First-principles data

- ordered Ga0.5Al1.5O3 in Cm, +1% uniaxial strain along [100]: GGA-PBE hole effective mass (harmonic mean over directions) 4.044 m_e, E_strained − E_unstrained 0.470 meV per atom, tension-positive uniaxial stress 1.724 GPa
- Cd4Zn2S3Se3 in P3m1: PBE+D3 hole effective mass (harmonic mean over directions) 0.301 m_e